DFT results

Task: estimate the RPA@PBEsol//r2SCAN+rVV10 result for clean TiN(100) with adsorbed TiCl$_4$ (adsorbed without dissociation, 0.86/nm²) (remark: not checked against measurements).
Answer: adsorption energy (negative if bound) -4.17 eV

Task: estimate the rev-vdW-DF2 result for the reaction Al(CH3O)(CH3)* → Al(CH3O)* + CH3* on Al-terminated Al3Ta(110) (remark: this method missed its lab check).
Answer: activation barrier from the adsorbed reactant 1.00 eV

Task: estimate the r2SCAN + a Boltzmann size-effect model result for 9R Li (monocrystalline with (11$\bar{2}$0) top facet, current flow along [1$\bar{1}$00], zero surface specularity).
Answer: thin-film resistivity at 295 K (5 nm thick) 20.4 μΩ cm, thin-film resistivity at 295 K (10 nm thick) 14.8 μΩ cm and thin-film resistivity at 295 K (20 nm thick) 11.8 μΩ cm

Task: estimate the transition-state theory on r2SCAN+rVV10 result for the reaction O-H* + Hf(NMe2)4 → O-Hf(NMe2)3* + HNMe2 (Hf(NMe2)4 = tetrakis(dimethylamido)hafnium) at a full inhibitor layer of acetylacetone (enol) (bound by Hacac + OH* → C5H7O2* + H2O; 3.6 per nm²) on amorphous Al$_2$O$_3$ with 7.2×10¹⁴ OH/cm² (in-plane cell area 1.11 nm², pressure of the gas 10 Pa) (remark: not checked against measurements; from a constrained structure, not a true saddle; one patch of a glass that a learned potential made; the slab has a lower form; with estimated vibrations).
Answer: Arrhenius activation energy of the reaction from the adsorbed state (250 °C) 1.73 eV, log10 of the prefactor of the reaction from the adsorbed state in s⁻¹ (250 °C) 13.1, log10 of the rate constant of the reaction from the adsorbed state in s⁻¹ (250 °C) -3.5 and log10 of the reaction probability per collision (250 °C) -19.9

Task: estimate the optB88-vdW//r2SCAN+rVV10 result for the reaction OH* + Hacac → acac* + H2O (Hacac = acetylacetone (enol)) on amorphous SiO$_2$ with a methylated surface, used as a model of SiOCH, having 2.8 Si-CH$_3$ and 1.4 OH per square nanometer (surface cell area 1.45 nm²) (remark: not checked against measurements; one patch of a glass that a learned potential made; the slab may have a lower form).
Answer: reaction energy (from the separated reactants to the adsorbed products) 0.06 eV, reaction energy (from the separated reactants to the separated products) 0.10 eV and desorption energy of the gaseous product 0.04 eV

Task: estimate the r2SCAN+rVV10 result for H$_2$O adsorbed on AlN(0001) with NH$_2$ on 3/4 of the top Al atoms and NH$_3$ on the remaining 1/4 (adsorbed without dissociation, 1.00/nm²) (remark: the slab has an unscreened polarization field).
Answer: net Bader charge on the adsorbate -0.05 e and vacuum level shift on adsorption 0.15 eV

Q: What does r2SCAN give for an O atom (bonded to 1 In, 1 Ga and 1 Zn at 1.80 to 2.02 Å) in amorphous InGaZnO$_4$ cooled from the melt at 3 K/ps (undefected host, quenched structure no. 5) (remark: such values missed their lab check; a learned potential made the glass)?
A: The quadrupole coupling C_Q of ¹⁷O is 5.47 MHz and the field-gradient asymmetry η is 0.25.

Task: estimate the r2SCAN molecular dynamics result for the recoil ejection of Mo from the surface of Mo(110), with half a layer of O in threefold hollows (2×1) (kick along the outward normal to the Mo atom, which has 10 Mo-Mo and 1 Mo-O bonds to the surface and lies 1.20 Å below the highest atom, 1.12 nm² cell at 0 K) (remark: this method missed its lab check on differences between elements' cohesive energies; it probably has to squeeze past another atom; from the kinematics of one elastic head-on hit from behind, so not a sputtering threshold).
Answer: minimum He ion energy to give the threshold recoil 58.6 eV, minimum Ne ion energy to give the threshold recoil 15.7 eV, minimum Ar ion energy to give the threshold recoil 10.8 eV, minimum Kr ion energy to give the threshold recoil 9.05 eV, minimum Xe ion energy to give the threshold recoil 9.23 eV and minimum electron energy to give the threshold recoil 304 keV

Q: What does ωB97X-D3(BJ) give for gas-phase SiH$_2$Cl$_2$ activation by Ru(CH$_2$CHCH$_2$)$_2$ through oxidative addition to yield RuH(CH$_2$CHCH$_2$)$_2$(SiHCl$_2$)?
A: The Si-H distance (broken bond, in the product) is 2.28 Å, the Si-H Mayer bond order (broken bond, in the product) is 0.10, the Ru-Si distance (new bond in the product) is 2.28 Å, the Ru-Si Mayer bond order (new bond in the product) is 0.90, the Ru-H distance (new bond in the product) is 1.54 Å and the Ru-H Mayer bond order (new bond in the product) is 0.86.

Task: estimate the r2SCAN ΔSCF on r2SCAN+rVV10 geometries result for a Hf atom (in C9H17HfN2; bonded to 2 N and 5 C, and to 2 O of the surface) of the adsorbed product of the step O-H* + HfCp(NMe2)3 → O-Hf(C5H5)(NMe2)2* + HNMe2 on hydroxylated m-HfO$_2$($\bar{1}$11) with terminal and bridging OH coverages of 2.3 and 2.3 nm⁻² (θ = 0.76 nm⁻²) (remark: not checked against measurements; the product may have lower forms; less sure for a transition metal in a compound).
Answer: core-level Hf 4f7/2 binding-energy shift (relative to Hf bonded to 3 N and 5 C in gaseous HfCp(NMe2)3) 0.61 eV, initial-state part of the Hf 4f7/2 shift (relative to Hf bonded to 3 N and 5 C in gaseous HfCp(NMe2)3) 1.54 eV and final-state (screening) part of the Hf 4f7/2 shift (relative to Hf bonded to 3 N and 5 C in gaseous HfCp(NMe2)3) -0.93 eV

Q: What does r2SCAN give for an O atom (bonded to 2 In, 1 Ga and 1 Zn; 3.04 Å from the defect) at an O vacancy holding two H (charge +2; as one H on metal and a hydroxyl; the missing O was bonded to 2 In, 1 Ga and 1 Zn; nearest metals In at 1.6 Å, Ga at 2.4 Å, In at 2.5 Å, Zn at 2.8 Å and In at 3.7 Å) in amorphous mixed oxide of indium, gallium and zinc in the atomic proportions 4:1:1 (remark: such values missed their lab check; a learned potential made the glass; the sign means little, as η is near 1)?
A: The quadrupole coupling C_Q of ¹⁷O is -1.97 MHz and the field-gradient asymmetry η is 0.99.

Task: estimate the LAK on r2SCAN geometries result for an O atom (bonded to 1 In, 1 Ga and 1 Zn; 3.83 Å from the defect) at interstitial H (charge +1; as a hydroxyl; nearest metals Ga at 2.4 Å, Zn at 2.6 Å, In at 2.6 Å, Ga at 3.1 Å and Ga at 3.5 Å) in amorphous In-Ga-Zn oxide (In:Ga:Zn = 1:1:4) (remark: such values missed their lab check; a learned potential made the glass).
Answer: quadrupole coupling C_Q of ¹⁷O 4.42 MHz